DFT results

Formula, Space group, Case, Theory, Remark, Result
tetragonal Cu4KS3, P4/mmm, "P(S) defect (8-fold site), 1 in every 12 substituted", DFT (PBEsol), -, density of states within about 0.4 eV of the Fermi level 0.397 states/eV per atom
cubic LaPd3Se4, Pm-3n, "V(Pd)^0 defect, relative to the pure elements, supercell of 32 atoms", MACE-MPA-0 (machine-learned potential), -, formation energy 0.70 eV
TiTaAl6, P4/mmm, -, DFT (PBE), -, density of states within about 0.4 eV of the Fermi level 0.302 states/eV per atom
rock-salt CZr(001) slab, Fm-3m, thickness t = 7.0 Å, r2SCAN meta-GGA, -, density of states within about 0.2 eV of the Fermi level 0.161 states/eV per atom
rhombohedral GeSe2Sn, R3m, -, HSE06@PBE, "doubtful: the step to a band edge, which was taken from another method's bands, may not hold here", computed smallest direct gap 0.298 eV
hexagonal S2SnTa, P6_3/mmc, "O(i)^0 defect, 32-atom host supercell", r2SCAN meta-GGA, -, largest shift of a host atom 0.371 Å
Bi2In2As3Br3, Cm, -, PET-OMAD-S+D3(BJ) (machine-learned potential), -, lowest optical phonon at the zone centre (negative if imaginary) 30.89 cm⁻¹
rock-salt ClLi(110) slab, Fm-3m, thickness t = 3.6 Å, DFT (PBEsol), -, electron affinity 1.74 eV